Calculated properties

compound & system & functional & remark & isotropic ⁶⁹Ga hyperfine coupling a [MHz] & axial ⁶⁹Ga hyperfine coupling b (A∥ = a + 2b) [MHz] \\
\hline
gallium(III) nitride (GaN) & tin-for-gallium substitution adjacent to a gallium-site vacancy, charge +1, spin 3/2, about Cs symmetry, nucleus: Ga with 4 N at 1.93 to 1.95 Å, 1.93 Å from the atom with the most spin, mean of 2 alike, the higher in isotropic coupling's size of 2 such & PBEsol on HSE06 geometries & the ground state is unsure; the isotropic part lacks core polarization & -30.2 & -0.55 \\